We ran LDA on orthorhombic Ti2AlO5 (space group Cmcm) (remark: doubtful: it includes the strain energy of another functional's geometry) and found that its E_f is -3.4 eV per atom.

We ran MACE-MPA-0 (machine-learned potential) on CsTlMg2Sb2 (space group P-3m1) and found that its E_f is -0.4 eV per atom.

When tetragonal SrVNiAs2 (space group I-4m2) is calculated with rMS-RPBEl (remark: doubtful: it includes the strain energy of another functional's geometry), the E_f is -0.7 eV per atom.

When Mn2Rh3Ge (space group P-3m1) is calculated with PBEsol, the E_f is -0.3 eV per atom.

We ran r2SCAN on orthorhombic TaTe3Se (space group Ama2) and found that its E_f is -0.3 eV per atom.

We ran r²SCAN+D3(BJ) on rhombohedral HfNF (space group R-3m) and found that its E_f is -2.8 eV per atom.

When trigonal Zr3IrCo2 (space group P-3m1) is calculated with OFR2 (remark: not the ground state; doubtful: it includes the strain energy of another functional's geometry), the E_f is -0.5 eV per atom.

We ran RPA@r²SCAN on cubic LiTiCoSn (space group F-43m) (remark: doubtful: it includes the strain energy of another functional's geometry) and found that its E_f is -0.5 eV per atom.

We ran PBEsol on orthorhombic ZrNbMo2Si2 (space group Pmn2_1) and found that its E_f is -0.7 eV per atom.

We ran PBEsol on tetragonal LaCrSi (space group P4/nmm) and found that its E_f is -0.3 eV per atom.

When orthorhombic Ru2Ni3Ag3 (space group Pmm2) is calculated with HSE06 (remark: doubtful: it includes the strain energy of another functional's geometry), the E_f is 0.4 eV per atom.

We ran r2SCAN on triclinic AlAsSSe3 (space group P1) and found that its E_f is -0.4 eV per atom.

When cubic AuCuGaAl (space group F-43m) is calculated with HSE06, the E_f is -0.1 eV per atom.

When V2Hf2C3 (space group R3m) is calculated with MACE-MPA-0 (machine-learned potential), the E_f is -0.6 eV per atom.

When monoclinic NbSn3S2Se6 (space group P2/m) is calculated with r²SCAN+rVV10, the E_f is -0.6 eV per atom.

When TaWZr2C4 (space group R-3m) is calculated with PET-MAD-S 1.6 (machine-learned potential), the E_f is -0.7 eV per atom.

We ran RPA@PBEsol on V2NbIr3 (space group P4/mmm) (remark: doubtful: it includes the strain energy of another functional's geometry) and found that its E_f is -0.5 eV per atom.

We ran r2SCAN on tetragonal In4GaAs5 (space group I-4) and found that its E_f is -0.4 eV per atom.

When Pb2MgZnS4 (space group Pm) is calculated with MS2 (remark: doubtful: it includes the strain energy of another functional's geometry), the E_f is -0.8 eV per atom.

We ran MACE-MPA-0 (machine-learned potential) on CaMn2NP (space group Cmcm) and found that its E_f is -0.9 eV per atom.

When tetragonal Ru4Ni5 (space group I4/mmm) is calculated with HSE06, the E_f is 0.3 eV per atom.

We ran WC on Ti2ZrRuN4 (space group P-6m2) (remark: doubtful: it includes the strain energy of another functional's geometry) and found that its E_f is -1.0 eV per atom.

When trigonal ZnS (zinc sulphide) (space group P3m1) is calculated with PBEsol, the E_f is -0.8 eV per atom. When ZnS (sphalerite, F-43m) is measured, the formation enthalpy is -206 kJ/mol (298 K).

When tetragonal Ag2UO4 (space group I4/mmm) is calculated with r2SCAN, the E_f is -1.9 eV per atom.